{"compound": "Sr4BiSe2I", "space_group": "P2/m, #10", "method": "HSE06", "theoretical Eg (direct) [eV]": 0.64, "theoretical band gap including spin-orbit coupling [eV]": 0.36, "theoretical lowest direct bandgap including spin-orbit interaction [eV]": 0.36}
{"compound": "Nb3Mn2Fe", "space_group": "P4/mmm, #123", "method": "r²SCAN", "G [GPa]": 85.4, "modulus of elasticity [GPa]": 226, "Poisson's ratio": 0.32, "mass density [g/cc]": 8.60, "bulk modulus (K) [GPa]": 212, "universal anisotropy index A^U": 0.40}
{"compound": "BaCdGeS4", "space_group": "Fdd2", "method": "r2SCAN+rVV10 shifted to the HSE06 gap", "index of refraction for a-polarized light (589 nm)": 2.29, "refractive index for 589 nm light polarised parallel to the b-axis": 2.23, "refractive index nc at 589 nm": 2.37}
{"compound": "GaAl14Ge", "space_group": "Amm2", "method": "r²SCAN", "DOS at the Fermi level [per eV per atom]": 0.37}
{"compound": "TiNbMoPd", "space_group": "P4mm, #99", "method": "r²SCAN", "ħω_p (intraband, unscreened) [eV]": 4.41, "smallest principal value of unscreened ħω_p [eV]": 4.32, "energy of the lowest-lying plasmon [eV]": 12.06, "percentage of solar radiation absorbed by an opaque slab [%]": 38, "T_lum (film thickness 10 nm) [%]": 11, "hyperbolic spectral bandwidth Δ(ħω) [eV]": 0.00}
{"compound": "VAgSb", "space_group": "P4/nmm, #129", "method": "r²SCAN", "free-carrier plasma frequency [eV]": 3.48, "Fermi velocity vF (rms) [×10⁵ m/s]": 4.63, "figure of merit ρ0λ [×10⁻¹⁶ Ω m²]": 21.9, "plasma frequency along the direction where it is lowest [eV]": 0.85, "ωp,max [eV]": 4.22, "ρλ along the most favorable axis [×10⁻¹⁶ Ω m²]": 15.0}
{"compound": "SrV2O5", "space_group": "Pmmn, #59", "method": "r2SCAN+U", "bandgap pressure coefficient αP [meV/GPa]": -23.0, "theoretical band gap volume deformation potential [eV]": 1.27, "theoretical rate of change of the minimum vertical gap with the natural logarithm of volume [eV]": 0.80, "logarithmic derivative of the magnetic moment with respect to volume": 0.18, "bulk modulus (K) [GPa]": 55.4}
{"compound": "Ca2Ag3Al5", "space_group": "Ibam, #72", "method": "r²SCAN", "3d-projected local density of states at the Fermi level per eV per calcium atom": 0.40, "4d-projected local density of states at the Fermi level per eV per silver atom": 0.066, "3p-projected local density of states at the Fermi level per eV per aluminum atom": 0.48}
{"compound": "Y5Pt2O12", "space_group": "C2/m, #12", "method": "r²SCAN", "DOS at the Fermi level [per eV per atom]": 0.29}
{"compound": "Tl2MgUSe4", "space_group": "P2/m, #10", "method": "r2SCAN+rVV10", "maximum spin moment within an atomic sphere [Bohr magnetons]": 2.01}
{"compound": "CsCoRhCl6", "space_group": "C2", "method": "r2SCAN+U+rVV10", "magnitude of the Co quadrupole coupling constant [MHz]": 85.7, "Co NQR frequency ν_NQR (highest line) [MHz]": 18.4, "main component Vzz of the EFG tensor at Rh [×10²¹ V/m²]": 1.03, "asymmetry parameter of the electric field gradient at Rh": 0.16}
{"compound": "ZrP2Se7", "space_group": "Fddd, #70", "method": "HSE06", "theoretical VBM–CBM gap [eV]": 1.74}